Calculated properties

HSE12 run on Cr3N4Nb4W (Amm2, orthorhombic), under uniaxial strain of +1% in the [100] direction, other dimensions fixed finished: DOS near E_F (about ±0.4 eV) = 0.261 states/eV per atom
DFT (PBEsol) run on Ni5Si (Cmmm, orthorhombic), alternating spin-up and spin-down (100) planes finished: DOS near E_F (about ±0.4 eV) = 1.206 states/eV per atom, highest spin moment of any atom = 0.000 Bohr magnetons, total energy relative to the FM-initialised calculation = 0.10 meV per Ni atom
DFT (r2SCAN) run on In2SnGeTe4 (P1) finished: DOS near E_F (about ±0.4 eV) = 0.372 states/eV per atom
DFT (PBEsol) run on Ba2Ni3PtP8 (P-4m2) finished: DOS near E_F (about ±0.4 eV) = 0.360 states/eV per atom
hybrid DFT (HSE06) run on AgTi2 (Fmmm, orthorhombic) finished: DOS near E_F (about ±0.4 eV) = 0.454 states/eV per atom
HSE12s run on Ga7N4P2Sb (R3m, rhombohedral) finished: DOS near E_F (about ±0.4 eV) = 0.097 states/eV per atom
PBEsol+D3(BJ) run on Cu4Al (P213), +3% biaxial strain in the (001) plane finished: DOS near E_F (about ±0.4 eV) = 0.286 states/eV per atom
DFT (PBEsol) run on Fe3MnN4 (Amm2, orthorhombic) finished: DOS near E_F (about ±0.4 eV) = 0.775 states/eV per atom, energy relative to the I-42m ordering = -1.794 meV atom⁻¹
PBEsol+SOC run on Co3LaPu4 (I4/mcm, tetragonal) finished: DOS near E_F (about ±0.4 eV) = 2.682 states/eV per atom, highest spin moment of any atom = 4.473 Bohr magnetons, highest atom-resolved orbital moment m_L in absolute value = 2.015 Bohr magnetons
r2SCAN+rVV10 run on Zr2FeNi9 (P4/mmm) finished: DOS near E_F (about ±0.4 eV) = 0.352 states/eV per atom, spin polarisation near the Fermi level = -47.89 %, highest spin moment of any atom = 3.350 Bohr magnetons
DFT (PBEsol) run on Ag8SbSn2 (C2/m, monoclinic) finished: DOS near E_F (about ±0.4 eV) = 0.283 states/eV per atom
DFT (r2SCAN) run on AlCu3Ti (R-3m, rhombohedral), R-3m ordering, 57% unlike pairs finished: DOS near E_F (about ±0.4 eV) = 0.455 states/eV per atom, spin polarisation near the Fermi level = 15.28 %, highest spin moment of any atom = 0.513 Bohr magnetons
DFT (PBEsol) run on As4Nb3Te4V (C2, monoclinic), at p = 4 GPa finished: DOS near E_F (about ±0.4 eV) = 0.741 states/eV per atom, highest spin moment of any atom = 0.000 Bohr magnetons
DFT (r2SCAN) run on Fe2CoNiB4 (Pm), Pm order finished: DOS near E_F (about ±0.4 eV) = 0.422 states/eV per atom, spin polarisation near the Fermi level = -4.79 %, highest spin moment of any atom = 1.477 Bohr magnetons, energy relative to the Amm2 ordering = -5.430 meV atom⁻¹
MS0 run on GeMoSiTaTi2 (Pm, monoclinic), shear strain of +3.6% between the [001] and [010] directions finished: DOS near E_F (about ±0.4 eV) = 0.643 states/eV per atom
DFT-LDA run on MnN3Sr3 (P63/m, hexagonal), biaxial ε_∥ = +1%, (0001) plane finished: DOS near E_F (about ±0.4 eV) = 0.496 states/eV per atom, highest spin moment of any atom = 1.020 Bohr magnetons